Computed values

| Formula | Case | Theory | Remark | Intensity-weighted mean harmonic frequency [cm-1] |
|---|---|---|---|---|
| α-cristobalite SiO2(101) surface with 4.9 single silanol groups per nm² | band of the antisymmetric C-H stretch of CH3 bonded to Si (6 modes per cell) at the reacting site after the step Hf-O-H* + SiMe3(NMe2) → Hf-O-SiMe3* + HNMe2 (earlier: HfCl4 binds at O-H and loses Cl as HCl, then H2O replaces the grafted group's Cl with OH, releasing HCl (three times)), 1.6 nm² cell | rev-vdW-DF2 | such values missed their lab check in r2SCAN+rVV10; another conformer than in r2SCAN+rVV10; the product may have lower forms | 3010 |